Within PBEsol ΔSCF on r2SCAN+rVV10 geometries, an F atom (in F4Mo; bonded to Mo) of reacted MoF6 (split into F4Mo (on W) and 2 × F (on W)) on bare W(110) surface (surface concentration Γ = 0.88 nm⁻²) (remark: not checked against measurements; other products may be lower) is found to have a F 1s binding energy shift relative to F bonded to Mo in gas-phase MoF6 (work function of the adsorbate-free surface added) of -4.40 eV.

Interstitial Fe next to interstitial H in diamond cubic Si (Fd-3m) (net spin 2 μB at charge +1 and 3 μB at charge 0, in a metastable form at charge +1) was studied in HISS (remark: this method missed its lab check), where its (+1/0) charge transition level above the VBM equals 0.38 eV and its (+1/0) charge transition level below the CBM equals 1.04 eV.

the aqueous species ZrCl(OH)4(H2O)⁻ (octahedrally coordinated, singlet spin state) was studied in ωB97M-V/SMD//B3LYP-D4 with 12 explicit outer waters (remark: a species may have a lower form), where its total IAO charge on the outer water molecules equals -0.24 e.

Within r2SCAN+rVV10, a full inhibitor layer of ethanol (bound by EtOH → C2H5O* + ½ H2) on pristine Pt(111) (1.67 nm² surface unit cell, packing density 4.2 molecules/nm²) is found to have a widest opening diameter with the most weakly bound molecule removed of 3.1 angstrom, a projected vdW area of the molecules per unit surface area, overlaps counted once of 0.84, a maximum pinhole diameter of 1.6 angstrom and a ⟨z_top⟩ of the adsorbed molecules relative to the surface of 4.1 angstrom.

Within PBEsol on HSE06 geometries, the V_{Si}–P_{Si} complex in zinc-blende SiGe (an ordered alloy, charge 0, spin 1/2, about C1 symmetry, nucleus: Si with 4 Ge at 2.40 to 2.41 Å, 2.41 Å from the atom with the most spin) (remark: the ground state is unsure) is found to have a local spin population from Voronoi analysis of 0.041 electrons.

Within PBEsol, Rh_6 on low-temperature (α) cristobalite SiO2(101), 4.9 F·nm⁻² (lowest-energy geometry found, no chemical reaction with the support) (remark: the same calculation in r2SCAN+rVV10 missed its lab check; an atom lies within the surface; rests on an intact structure that is metastable against reacting with the surface) is found to have a dissociation energy for loss of one atom as an isolated adatom of 3.03 eV.

Within r2SCAN, an O atom (neighbours In at 2.17 Å (which has 5 O), In at 2.18 Å (7 O), In at 2.23 Å (5 O), In at 2.32 Å (6 O); 2.79 Å from the defect) at an O vacancy holding one H (charge +1; as H on metal; the missing O was bonded to 3 In; nearest metals In at 2.1 Å, In at 2.2 Å, In at 2.3 Å, In at 3.5 Å and In at 3.8 Å) in a-InGaZnO (In:Ga:Zn = 10:1:1) (remark: such values missed their lab check; a learned potential made the glass) is found to have a nuclear quadrupole coupling constant C_Q of ¹⁷O of -2.06 MHz and a quadrupole asymmetry parameter η of 0.63.

The reaction Ru(EtCp)2 → C14H17Ru* + H* (by C-H scission; Ru(EtCp)2 = bis(ethylcyclopentadienyl)ruthenium) at a full inhibitor layer of 1,2-ethanedithiol (bound by ethanedithiol → C2H5S2* + ½ H2; 3.2 per nm²) on pristine Ru(0001) (1.57 nm² of surface per supercell) was studied in r2SCAN+rVV10 (remark: not checked against measurements; other bonds change too; the inhibitors move aside, over an unknown barrier), where its reaction energy with the products still adsorbed, referenced to the separated reactants equals 0.15 eV.

the He + Ta system (two neutral atoms in free space) (lowest-energy state found, with respect to the isolated atoms) was studied in scalar-relativistic MP2 (remark: not checked against measurements; lacks spin-orbit coupling, which matters here), where its interaction energy at a separation of 3.25 Å equals 0.042 eV.

Al5W (P6322, no. 182) (Al excess of 0.2 at.%) was studied in PBEsol + dilute-defect thermodynamics (remark: the same calculation in r2SCAN missed its lab check on diffusion in compounds), where its effective diffusion activation energy, Al vacancy mechanism, c direction, 300 °C, including vacancy formation and migration equals 2.43 eV, its Arrhenius activation energy of Dc for the Al antisite-vacancy pair at 300 °C, including defect formation and migration equals 4.99 eV and its c-axis effective activation energy for diffusion mediated by Al interstitials at 300 °C, E_f + Em equals 4.36 eV.

Ti/h-BN free-standing monolayer with a pentagon-heptagon grain boundary, tilt angle 21.8°, homoelemental B-B bonds (one Ti atom) (activated state for permeation through the membrane) was studied in r2SCAN+rVV10, where its Δz from the sheet mid-plane (positive upward) equals 0.06 angstrom, its QB(Ti) equals 1.40 e, its μ_Ti (Hirshfeld) equals 1.03 Bohr magnetons, its total magnetic moment equals 2 Bohr magnetons, its minimum Ti–N separation equals 1.87 angstrom and its minimum Ti–B separation equals 1.98 angstrom.

The reaction O-H* + Hf(NMe2)4 → O-Hf(NMe2)3* + HNMe2 (Hf(NMe2)4 = tetrakis(dimethylamido)hafnium) at a full inhibitor layer of aniline (bound by aniline + OH* → C6H6N* + H2O; 3.6 per nm²), less one molecule per cell, on wurtzite CoO(0001) with 5.7 bridging OH per nm² (a model of native cobalt oxide) (1.40 nm² of surface per supercell) was studied in r2SCAN+rVV10 (remark: the reference layer relaxed to a lower form), where its net Bader charge of the reacting O atom at the TS equals -1.31 e, its net Bader charge of the reacting H atom at the TS equals 0.55 e, its net Bader charge of the reacting Hf atom at the TS equals 2.48 e and its net Bader charge of the reacting N atom at the TS equals -1.24 e.